How well do first-principles methods describe Mg6Cu16Si7-type Ta6Ni16Ge7?

Lattice constant a: lab: 11.446 Å (Mg6Cu16Si7 type) | calculated: GGA-PBE 11.43 Å